Calculated properties

| Crystal | System | Method | Remark | Result |
|---|---|---|---|---|
| the gas-phase dissociative ionization e⁻ + CF3 → CF2⁺ + F + 2 e⁻ | - | B2GP-PLYP-D3(BJ)//ωB97X-D3(BJ) | not checked against measurements | 0 K thermochemical limit for the reaction 14.91 eV |
| Si(nPr)Cl3 adsorbed on bare W(110) | non-dissociative adsorption, θ = 0.88 nm⁻² | r²SCAN+rVV10 | this method missed its lab check; at best metastable, as a reacted form is lower in r2SCAN+rVV10 | ΔE_ads (negative means binding) -1.00 eV |